First-principles data

We ran ωB97X-D3(BJ) on gaseous MoCl(CO)5⁻ (singlet, anion of: pentacarbonylchloromolybdenum) and found that its maximum C–Mo–Cl valence angle is 180 degrees.